NbV₃Au₃ (P6mm) by WC (remark: not the ground state; doubtful) → near-Fermi-level density of states (DOS, window half-width ≈ 0.4 eV) 1.302 states/eV per atom
Sc₂ZnO₄ (R3m) by r2SCAN meta-GGA (remark: without LO-TO splitting) → maximum zone-center phonon frequency (no LO-TO splitting) 662 cm-1
Er₂SbSe (R-3m) by WC → near-Fermi-level density of states (DOS, window half-width ≈ 0.2 eV) 8.872 states/eV per atom, mean Fermi velocity ⟨vF⟩ 0.194 10⁵ m/s, spin polarization around the Fermi energy -98.55 %, largest atomic spin magnetic moment 2.448 μ_B
CaPdRuGe₂ (I-4m2) by DFT (PBEsol) → near-Fermi-level density of states (DOS, window half-width ≈ 0.4 eV) 0.411 states/eV per atom
YMn₂Pb₂ (I4/mmm) by HSE06 hybrid DFT (remark: not the ground state) → calculated band-gap energy 0.00 eV
Y6Pd2LiZn3 (I4mm), on the lattice of Y6Pd2LiAg3 by r2SCAN meta-GGA → lowest zone-center optical phonon frequency (negative if imaginary) 47.33 cm-1
SnSi2 (Imma), at 0.5 GPa by r2SCAN meta-GGA → lattice parameter a 4.045 Å, lattice parameter b 12.31 Å, c lattice constant 5.810 Å, density 4.014 g/cc, average nearest-neighbor distance 2.431 Å, shortest Sn–neighbor distance in the first coordination shell 2.591 Å
Zr₄FeCo (I422) by HSE06 hybrid DFT → average volume per atom 18.5 Å³/atom